DFT results

## Tl2ZnF4 (I4/mmm), (100) surface plane, film thickness 10.3 Å
HSE06 hybrid DFT results
surface energy: 0.26 J/m2

## rubidium nickel tribromide (RbNiBr3) (P63/mmc), (11-20) surface plane, film thickness 10.9 Å
DFT (PBEsol) results
remark: not the ground state
ionization energy: 5.06 eV